With r²SCAN+rVV10, we obtain for one Mn adatom on the Au(111) surface biaxially compressed by 1.5% (remark: this method missed its lab check on metal adatoms) an adsorption energy referenced to the isolated gas-phase atom (negative if bound) of -2.795 eV.

With PBEsol, we obtain for a single W adatom on one layer of pseudomorphic Rh on Ir(111) (remark: the same calculation in r2SCAN+rVV10 missed its lab check on metal adatoms; the added element's arrangement is assumed) an adsorption energy referenced to the isolated gas-phase atom (negative if bound) of -7.134 eV.